Computed values

[transition-state theory on r2SCAN+rVV10 (no better than guessing on published processes)] clean TiN(100) versus amorphous SiO2 with a surface OH density of 4.1 per nm², initial uptake of bis(tert-butylimido)bis(dimethylamido)molybdenum after the inhibitor butanethiol (100 Pa; a layer with a one-molecule gap in each cell wherever it stays), precursor at 10 Pa (remark: this method missed its lab check on sticking probabilities; first steps on ideal surfaces, not a film's selectivity; one patch of a glass that a learned potential made; the slab has a lower form; this approach missed its lab check on selectivity; uptake on SiO2 may be too high; uptake on TiN(100) is rough): log₁₀ of the uptake-rate ratio of TiN(100) to SiO2 at 150 °C = -67.5, log₁₀ of the uptake-rate ratio of TiN(100) to SiO2 at 250 °C = -56.7, log₁₀ of the uptake-rate ratio of TiN(100) to SiO2 at 350 °C = -49.4